When a free-standing (-111) film of 6 cation layers cut from monoclinic (P21/c) HfO2 (bare, doped with 1 Be for Hf and 1 O vacancy per 44 Å² cell, dopants in the middle layers) is calculated with PBEsol on r2SCAN+rVV10 geometries (remark: not checked against measurements), the solution energy (taking up wurtzite BeO and giving off monoclinic HfO2) is 3.066 eV per Be and the abs. change in face-to-face E_vac offset (doped vs. undoped) is 0.35 eV.